First-principles data

Se-doped GaAs (F-43m, 6.25% of As sites substituted, 1.4×10²¹ cm⁻³) (periodic charge-neutral doping, pristine r2SCAN lattice constants) was studied in r2SCAN meta-GGA (remark: the same calculation in HSE06 missed its lab check), where its spin-orbit-induced relative change in m*_opt of the undoped host at equivalent rigid-band electron doping equals 0.0 %. Within r2SCAN meta-GGA, the F-43m GaAs host with zinc incorporated at 3.7% of the gallium lattice positions (8.1×10²⁰ cm⁻³) (periodic charge-neutral doping, pristine r2SCAN lattice constants) (remark: the same calculation in HSE06 missed its lab check) is found to have a change in m_opt with SOC relative to without SOC (undoped host, RBA, matched hole density) of 23 %. the F-43m SiGe host with antimony incorporated at 1.56% of the germanium lattice positions (3.7×10²⁰ cm⁻³) (ordered alloy, neutral dopants in a periodic supercell, undoped r2SCAN lattice parameters) was studied in r2SCAN meta-GGA (remark: the same calculation in HSE06 missed its lab check), where its spin-orbit-induced relative change in m*_opt of the undoped host at equivalent rigid-band electron doping equals 0.0 %. Within r2SCAN meta-GGA, GaN (P63mc) with O on 2.78% of the N sites (1.2×10²¹ cm⁻³) (periodic array of neutral dopants, at the undoped r2SCAN lattice) (remark: the same calculation in HSE06 missed its lab check) is found to have a spin-orbit-induced relative change in m*_opt of the undoped host at equivalent rigid-band electron doping of 0.0 %.